First-principles data

Crystal	Symmetry	Theory	Calculated least direct gap [eV]	Calculated band gap with spin-orbit coupling [eV]	Density [g/cm³]	Energy above competing phases [meV/atom]
SnSi2O6	C2/c	HSE	5.36	5.30	4.10	62